At the r²SCAN+rVV10 level, a free-standing (011) film of 8 cation layers cut from polar orthorhombic (Pca21) HfO2 (polar axis c, with 1 NH3 taken up on each face per 37 Å² cell) (remark: not checked against measurements; it may have no barrier to the lower form; only metastable) shows a percent change in the distance between cation planes 1 and 2 with respect to the bulk (counting from the positively polarized surface) of -19.0 %, a percent change in the distance between cation planes 2 and 3 with respect to the bulk (counting from the positively polarized surface) of 10.9 %, a percent change in the distance between cation planes 3 and 4 with respect to the bulk (counting from the positively polarized surface) of -3.3 %, a percent change in the distance between cation planes 4 and 5 with respect to the bulk (counting from the positively polarized surface) of 5.1 %, a percent change in the distance between cation planes 5 and 6 with respect to the bulk (counting from the positively polarized surface) of -4.4 % and a percent change in the distance between cation planes 6 and 7 with respect to the bulk (counting from the positively polarized surface) of 7.2 %.